Calculations on ordered Sn0.125Si0.375Ge0.5 (#156) with GGA-PBEsol yield an average volume per atom of 22.9 Å^3/atom.